Ni<sub>5</sub>Ge<sub>3</sub> (space group C2/c), neutral Ge vacancy, 8f site at (0.15, 0.07, 0.55), Ge-rich conditions / DFT (r2SCAN) / formation energy 1.97 eV
Hf5TaC6 (space group C2/m), neutral C vacancy, site 8j at 0.25 0.34 0.75, C-rich / DFT (r2SCAN) / formation energy 1.41 eV
monoclinic LuNiO<sub>3</sub>, neutral Ni vacancy, Wyckoff position 2a at (0, 0, 0), Ni-rich limit / r²SCAN+U / formation energy 4.01 eV
Fe2O3 (space group Ia-3), neutral Fe vacancy, site 8a at 0 0 0, Fe-rich / r²SCAN+U / formation energy 6.59 eV
BaSrTi<sub>2</sub>O<sub>6</sub> (space group P4/mmm), neutral Ba vacancy, Ba-rich limit / DFT (r2SCAN) / formation energy 9.31 eV
ScSb3Te6 (space group R-3m), neutral Te vacancy, site 3a at 0 0 0, Te-rich / r²SCAN+rVV10 / formation energy 1.59 eV
stannite-type Cu<sub>2</sub>ZnGeSe<sub>4</sub>, neutral Se vacancy, Se-rich limit / DFT (r2SCAN) / formation energy 2.20 eV
Ho<sub>3</sub>Pt<sub>2</sub>Ga<sub>9</sub> (space group Immm), neutral Pt vacancy, Pt-rich limit / DFT (r2SCAN) / formation energy 2.20 eV